Simulation summary

r²SCAN predicts that the (001) surface of Ag3Al in C2/c (4.7 Å film) has a mean NN distance of 2.817 Å, a slab thickness d between the centres of the outermost atoms of 2.585 Å and a shortest nearest-neighbor distance of 2.811 Å.

GGA-PBEsol gives the (100) facet of Pd₈Al₂Sb in C2/m, no. 12 (19.8 Å film) a surface energy γ of 1.79 J/m2.

GGA-PBEsol gives the (100) surface of Ti2TaRu3 in Cmmm (8.7 Å film) a surface energy γ of 2.61 J/m2.

DFT-LDA predicts that a Cd_Ga center in ordered Ba₀.₅Ca₀.₅ZnGa in P-3m1, no. 164 (1 in 8) has a density of electronic states g(E) within roughly 0.4 eV on either side of the Fermi level of 0.542 states/eV per atom.